| Formula | Space group | Theory | Formation energy [eV/atom] |
|---|---|---|---|
| KNaPdTe2 | Cmc21 | r2SCAN+rVV10 | -0.85 |
| FeNi3Ge | C2/c | DFT-r2SCAN | -0.16 |
| La4Rh | Pm | DFT-r2SCAN | -0.36 |
| Cs3Sm2TbS6 | C2/m | r2SCAN+rVV10 | -2.16 |